DFT results

crystal & space group & case & theory & remark & work function φ [eV] & expt. \\
\hline
Sc3Rh4Cu & R-3m & (10-10) surface, 6.4 Å film & r2SCAN & - & 3.86 & - \\
TaW$_4$Ir$_5$(110) slab & P4/mmm & 5.9 Å film & v2-sregTM & - & 4.86 & - \\
PtAg$_3$(311) slab & Pm$\bar{3}$m & 3.6 Å film & PBEsol & - & 4.63 & - \\
CdS(110) slab & P4$_2$/mnm & 7.5 Å film & LDA & - & 5.11 & CdS (P63mc): work function 5.01 eV \\
Ti$_2$Ta$_2$Zn(010) slab & Fmmm & 8.7 Å film & SOGGA & - & 4.39 & - \\
CoCuAl5 & R3m & (11-20) surface, 5.6 Å film & optPBE-vdW & - & 4.41 & - \\
LaRuCo$_2$(11$\bar{2}$0) slab & R3m & 8.3 Å film & HSE06 & - & 3.32 & - \\
HfMn4As2 & P42/mnm & (100) surface, 10.4 Å film & rVV10 & doubtful & 4.43 & - \\
AgCu9 & C2/m & (100) surface, 4.0 Å film & r²SCAN+D4 & - & 4.29 & - \\
Ca2YGa6 & P6/mmm & (10-10) surface, 6.3 Å film & PBEsol & - & 3.91 & - \\
Fe3PtPd2 & Pmmm & (110) surface, 4.3 Å film & HSE06 & - & 4.68 & - \\
Ti$_4$Ta$_2$C$_5$(110) slab & C2/m & 13.3 Å film & r2SCAN & - & 3.02 & - \\
Ca5Ag & P4/mmm & (101) surface, 11.0 Å film & r2SCAN & - & 2.78 & - \\
TaPd$_2$ & - & (001)-oriented film, about 12 Å thick & HSE06 & - & 5.28 & - \\
GaAl$_3$N$_3$Sb & P3m1 & two-dimensional crystal, 1 layer & HSE06 & doubtful & 4.70 & - \\
Ti$_2$NbGe$_2$(100) slab & P4/mbm & 10.2 Å film & HSEsol & - & 4.16 & - \\